First-principles data

Compound, Case, Functional, Remark, Orders of magnitude by which uptake on Mo(110) is faster than on ZrO₂ at 250 °C, Orders of magnitude by which uptake on Mo(110) is faster than on ZrO₂ at 400 °C, Orders of magnitude by which uptake on Mo(110) is faster than on ZrO₂ at 550 °C
Mo(110) (bare) versus the hydroxylated monoclinic ZrO₂(1̄11) surface (4.5 bridging OH groups per nm²), "initial uptake of MoCl5 with no inhibitor, precursor at 10 Pa", transition-state theory on optB88-vdW//r²SCAN+rVV10 (no better than guessing on published processes), "r2SCAN+rVV10 missed its lab check on sticking probabilities; first steps on ideal surfaces, not a film's selectivity; this approach missed its lab check on selectivity; uptake on Mo(110) may be too high; uptake on ZrO2 may be too high", 0.0, 0.0, 0.0